Within vdW-DF-cx, a neutral Mo vacancy defect (v_{Mo}) in titanium tungsten molybdenum telluride Ti₂WMoTe₈ in P6̄m2, No. 187 (48-atom cell, from the pure elements) (remark: doubtful: it includes the strain energy of another functional's geometry) is found to have a formation energy of 3.1 eV. The (112̄0) face of HfZrSbAs in P3̄m1, No. 164 (7.7 Å film) was studied in rev-vdW-DF2, where its calculated band gap equals 0.0 eV. Substitutional Cd on the Hf site (Cd_{Hf}) (10-fold site) in hafnium telluride Hf₃Te₂ in I4/mmm, No. 139 (1 in 15) was studied in r2SCAN+rVV10, where its substitution energy E_sub equals 1.3 eV. Within r2SCAN meta-GGA, the Au-Ag compound Au₃Ag₅ in I4̄m2, No. 119 is found to have a lattice parameter a of 4.118 Å, a lattice constant c of 16.36 Å, a mass density of 13.53 g/cc, a mean nearest-neighbour distance of 2.896 Å and a shortest nearest-neighbor distance of 2.891 Å. Within r2SCAN meta-GGA, Cu substituting for Au (next to 7 Al) in CoAu3Al6 in P3m1 (1 in 12) is found to have a lattice parameter a of 4.228 Å, a lattice constant c of 10.39 Å, a mean distance between the dopant and its 7 nearest neighbours of 2.533 Å and a volume change per atom of -1.144 %. A film, in (001) orientation, of Nb-Rh-Pt compound NbRhPt₃ (about 8 Å thick ({110} on the underlying tetragonal axes), with Ta for the outermost Nb) was studied in HSE06 hybrid DFT, where its calculated band gap equals 0.0 eV. A neutral Sc vacancy defect (v_{Sc}) in scandium gallium aluminum nitride ScGaAlN₃ in Cmc2₁, No. 36 (24-atom cell, from the pure elements) was studied in DFT-LDA (remark: doubtful: it includes the strain energy of another functional's geometry), where its formation energy equals 9.8 eV. Substitutional Ta on the Sb site (Ta_{Sb}) in enargite-type Cu₃SbS₄ (1 in 4) was studied in MACE-MPA-0 (machine-learned potential), where its substitution energy E_sub equals -2.5 eV.